| compound | symmetry | case | functional | remark | result |
|---|---|---|---|---|---|
| Sr$_{2}$B$_{4}$SnPbS$_{12}$ | P$\bar{1}$, #2 | - | SevenNet-l3i5+D3(BJ) (machine-learned potential) | - | K$_{0}$ 34 GPa |
| IrPt2Sn4 | R-3m | - | PET-OMat-S (machine-learned potential) | without LO-TO splitting | top zone-centre optical mode 168 cm-1 |
| CoCuAl2 | Fm-3m | Zn substituting for Cu, 1 in 8 | DFT (r2SCAN) | doubtful | substitutional energy 0.65 eV |
| Sr$_{2}$RuGa | R3m, #160 | neutral Ga$_{Ru}$ defect, 28 atoms/cell | DFT-PBEsol | - | density of states within about 0.4 eV of the Fermi energy 0.725 states/eV per atom |
| La$_{4}$As$_{3}$Se | P2/c, #13 | neutral V$_{As}$ defect (site 1 of 3), 32 atoms/cell | DFT-PBEsol | - | density of states within about 0.4 eV of the Fermi energy 0.407 states/eV per atom |
| Sr2PdAg | P21/m | (010) surface, 4.6 Å film | DFT-PBEsol | - | WF 2.82 eV |
| SrPbHf$_{2}$O$_{6}$ | Imm2, #44 | neutral V$_{O}$ defect (site 2 of 3), 30 atoms/cell | hybrid DFT (HSE06) | - | calculated max. energy gap near E$_{F}$ 2.101 eV; calculated HOMO-LUMO energy gap ΔE$_{HL}$ 1.721 eV |
| Sr$_{3}$Al$_{2}$SnO$_{9}$ | P$\bar{3}$m1, #164 | - | DFT (LDA) | doubtful: it includes the strain energy of another functional's geometry | formation energy -2.84 eV/atom |
| Hf2Zr2TaSe10 | P-3m1 | neutral Ta-on-Zr antisite, 45-atom cell, from the pure elements | r2SCAN+SOC | doubtful: it includes the strain energy of another functional's geometry | E$_{f}$ 2.14 eV |
| Ag$_{2}$SiSe$_{3}$ | P2$_{1}$/c, #14 | S$_{Se}$ defect (4-fold site), site fraction 1/12 | DFT (r2SCAN) | - | lattice parameter a 6.831 Å; unit-cell parameter b 6.950 Å; c 13.76 Å; average distance from the impurity site to its closest neighbour 2.094 Å; relative change in mean atomic volume -1.186 % |
| Ru$_{2}$PtGa$_{3}$(101) slab | P4/mmm, #123 | 8.6 Å thick layer | r2SCAN+rVV10+SOC | - | calculated band gap E$_{g}$ 0.00 eV |
| Pt4NiCu5 | - | (100) film, about 13 Å thick (on the ordered crystal's own axes), with Co for the outermost Cu | BLYP | - | density of states within about 0.2 eV of the Fermi energy 0.971 states/eV per atom; near-E$_{F}$ spin polarization -50.28 %; maximum local spin moment 2.050 Bohr magnetons |
| Hf2Al5Ga | C222 | - | DFT-PBEsol | - | reflectance at 589 nm 54.63 %; index of refraction at 589 nm 5.240; extinction coefficient at 589 nm 2.695; index of refraction at 193 nm 0.919; extinction coefficient at 193 nm 2.828 |
| MoSi$_{7}$C$_{8}$ | P3m1, #156 | In$_{Si}$ defect (site 4 of 7), dopant: In, 4.76% | DFT (r2SCAN) | - | density of states within about 0.4 eV of the Fermi energy 0.155 states/eV per atom |
| Ta$_{4}$VMn$_{5}$ | P4/mmm, #123 | - | DFT-PBEsol | - | density of states within about 0.2 eV of the Fermi energy 0.307 states/eV per atom; Hill-averaged shear modulus G$_{H}$ 113.1 GPa; Young's modulus E in the Hill approximation 296.1 GPa; elastic stiffness constant C$_{11}$ 495.4 GPa; elastic stiffness constant C$_{12}$ 137.5 GPa; elastic stiffness constant C$_{13}$ 139.9 GPa |
| Au$_{4}$InSn$_{2}$ | Pbam, #55 | - | DFT (r2SCAN) | - | volume 22.7 Å^3/atom |
| MnPt$_{3}$Cu | Cmcm, #63 | - | DFT-PBEsol | not the ground state | density of states within about 0.2 eV of the Fermi energy 0.800 states/eV per atom; near-E$_{F}$ spin polarization 43.97 %; maximum local spin moment 3.398 Bohr magnetons |
| SrCaZr2O6 | I-42m | - | DFT (r2SCAN) | - | volume 13.6 Å^3/atom |
| TaRu$_{6}$Al$_{5}$ | Cmmm, #65 | - | DFT-PBEsol | - | density of states within about 0.4 eV of the Fermi energy 0.622 states/eV per atom |
| La2Co2Ge2N | C2/m | - | SevenNet-0 (machine-learned potential) | - | K$_{0}$ 78 GPa |
| Co$_{2}$CuAl$_{2}$ | R$\bar{3}$m, #166 | - | PBEsol+DMFT | - | maximum dynamically screened moment of a d shell in the paramagnetic state 0.494 Bohr magnetons; maximum equal-time d-shell moment 1.486 Bohr magnetons |
| SrLaIr | P2$_{1}$/m, #11 | Au$_{Ir}$ defect, site fraction 1/8 | vdW-DF-C09 | - | density of states within about 0.4 eV of the Fermi energy 0.620 states/eV per atom |
| In$_{4}$GaN$_{5}$ | R3m, #160 | - | DFT (r2SCAN) | - | lattice parameter a 3.464 Å; c 42.61 Å |
| BaAlSnH(11$\bar{2}$0) slab | P3m1, #156 | 4.6 Å thick layer | vdW-DF-cx | doubtful: it includes the strain energy of another functional's geometry | surface energy σ 0.87 J/m² |
| Hf$_{2}$TiSSe$_{5}$ | P3m1, #156 | Br$_{S}$ defect, site fraction 1/4 | rVV10 | - | substitutional energy 0.37 eV |
| Mg$_{2}$CuAs$_{2}$O$_{8}$ | P$\bar{1}$, #2 | - | optB88-vdW | - | total magnetic moment per atom 0.08 μB/atom |
| Ta$_{2}$WMoC$_{4}$ | P3m1, #156 | - | optB88-vdW | - | density of states within about 0.2 eV of the Fermi energy 0.411 states/eV per atom |
| AgCuNiSn(010) slab | Ama2, #40 | 8.9 Å thick layer | DFT (r2SCAN) | doubtful | density of states within about 0.2 eV of the Fermi energy 0.479 states/eV per atom |
| Ga$_{5}$NAs$_{4}$ | Imm2, #44 | neutral V$_{As}$ defect (site 2 of 2), 30 atoms/cell | r2SCAN+SOC | - | density of states within about 0.4 eV of the Fermi energy 0.109 states/eV per atom |
| InAl$_{2}$NAs$_{2}$ | I$\bar{4}$m2, #119 | neutral As$_{i}$ defect, 30 atoms/cell | DFT (r2SCAN) | - | calculated max. energy gap near E$_{F}$ 0.589 eV; calculated HOMO-LUMO energy gap ΔE$_{HL}$ 0.000 eV |
| PtIn$_{2}$ | Fm$\bar{3}$m, #225 | Co$_{Pt}$ defect, site fraction 1/8 | DFT (LDA) | - | density of states within about 0.4 eV of the Fermi energy 0.454 states/eV per atom |
| NiAuAgIn$_{2}$(11$\bar{2}$0) slab | P3m1, #156 | 8.8 Å thick layer | DFT (r2SCAN) | - | WF 4.42 eV |